At the DD-RSH-CAM level, Mg vacancy in La3MgAlS7 [P63] shows a trap level Et − Ev (0/2−) of 1.02 eV and a trap depth Ec − Et (0/2−) of 2.73 eV.
According to DFT (r2SCAN), F(O)–F(O) in sinoite (disilicon dinitride oxide) has a trap level Et − Ev (2+/0) of 2.58 eV and a trap level Et − Ev (0/2−) of 3.75 eV.
At the DFT (r2SCAN) level, a (10-11)-oriented Ti₂CS MAX phase surface (terminated by Ti over C and, on the other side, terminated by S over Ti and C) shows a γ_avg of 2.05 J/m² and an azimuthally averaged mean surface stress (tensile > 0) of 1.4 N/m.
At the DFT (r2SCAN) level, a (110)-oriented bcc sodium surface (terminated by Na over Na) shows an azimuthally averaged tensile surface stress of 0.1 N/m.
According to r2SCAN with HSE06 band edges, the point defect Mg(Y) in Y₂Mo₄O₁₅ [P2₁/c, monoclinic] has a number of singly occupied orbitals in the +1 charge state of 0.00, a number of singly occupied orbitals in the 0 charge state of 1 and a number of singly occupied orbitals in the -1 charge state of 0.00.
According to DFT (r2SCAN), a (10-1)-oriented BiIrO₄ surface [P2₁/c, monoclinic] (terminated by 2 O over O) has an E_vac − EF of 5.71 eV.
According to r2SCAN with HSE06 band edges, the point defect Al(Ge) in GeAt₄O₁₂ [P-1, triclinic] has a number of singly occupied orbitals in the +2 charge state of 1, a number of singly occupied orbitals in the +1 charge state of 0.00 and a number of singly occupied orbitals in the -1 charge state of 0.00.
At the r2SCAN+rVV10 level, Tl₃As₂Br₉ [Cm, monoclinic] shows a dNN(As–Br) of 2.47 Å and a dNN(Tl–Br) of 3.31 Å.